Computed values

| crystal | symmetry | case | functional | remark | result | experimental value |
|---|---|---|---|---|---|---|
| cubic zirconium(IV) carbide | - | - | DFT (PBE) | - | formation energy -0.9 eV/atom | formation enthalpy = -48.5 kcal/mol (298 K) |
| Fe2S2Se | - | sheet | DFT (PBEsol) | not the ground state | average DOS within approximately ±0.2 eV of the Fermi level 1.175 states/eV per atom; spin polarisation in the vicinity of the Fermi level -0.10 %; maximum spin magnetic moment on a single atom 0.642 μ_B | - |
| TiIr2NbO8 | Cmmm | - | r2SCAN meta-GGA | doubtful: it includes the strain energy of another functional's geometry | formation energy -2.0 eV/atom | - |
| MgZnSSe | P3m1 | - | DFT (PBEsol) | - | density 3.697 g/cm³; nearest-neighbor distance averaged over all atoms 2.384 Å; unit-cell parameter a 4.003 Å; c-axis length 6.498 Å; mean distance between the magnesium site and the 4 closest atoms 2.471 Å | - |
| Li2TaO2 | P-3m1 | shear strain of +4.5% between the [010] and [100] directions | DFT (PBEsol) | - | nearest-neighbor distance averaged over all atoms 1.895 Å; smallest first-neighbour distance of tantalum 2.281 Å; d_max from Ta to its first coordination shell 2.329 Å | - |
| Ag3Cd | P63/mmc | ε_[0001] = -1.5%, uniaxial | DFT (PBEsol) | - | unit-cell parameter a 5.830 Å; c-axis length 4.682 Å; density 10.51 g/cm³; nearest-neighbor distance averaged over all atoms 2.879 Å; smallest first-neighbour distance of cadmium 2.892 Å; d_max from Cd to its first coordination shell 2.915 Å | - |
| Ge2SeTe | Cm | +2% biaxial (010) strain at constant perpendicular cell length | PBE0@PBE | - | calculated E_g (direct) 1.632 eV | - |
| NaLaAg2Zn2 | Cm | - | DFT (PBEsol) | - | average DOS within approximately ±0.2 eV of the Fermi level 0.617 states/eV per atom | - |
| MgAuZn2 | Fm-3m | - | PW91 | - | average DOS within approximately ±0.2 eV of the Fermi level 0.191 states/eV per atom; average Fermi velocity 13.99 10⁵ m/s | - |
| CdZn5O6 | Cm | - | revPBE | - | calculated E_g (direct) 0.562 eV | - |
| In3NSb2 | Immm | - | DFT (PBE) | - | average DOS within approximately ±0.2 eV of the Fermi level 0.346 states/eV per atom | - |
| h-boron nitride | - | ε_[11-20] = +2%, uniaxial | GFN1-xTB (tight binding) | - | energy relative to the unstrained structure 8.577 meV per atom; applied uniaxial stress (σ > 0 for tension) 14.79 GPa | - |